We ran HSE06 on nitrogen incorporated on the oxygen sublattice (N_{O}) in beta-gallium(III) oxide (#12) (charge 0, spin 1/2, on the O site with 3 Ga at a mean 1.87 Å, about Cs symmetry, nucleus: Ga with 5 O at 1.95 to 2.11 Å and 1 N at 1.96 Å, 1.96 Å from the atom with the most spin) (remark: the isotropic part lacks core polarization) and found that its principal ⁶⁹Ga hyperfine value (smallest in size) is -107 MHz, its principal ⁶⁹Ga hyperfine value (middle in size) is -112 MHz and its principal ⁶⁹Ga hyperfine value (largest in size) is -114 MHz.